Calculations on Na₂MgSe₂ (Ibam) with mBJ (remark: doubtful) yield a directionally averaged hole effective mass (harmonic mean) of 1.464 m_e.

Calculations on In₂GaAl₂N₅ (Cm) with mBJ yield a calculated energy gap of 2.0 eV.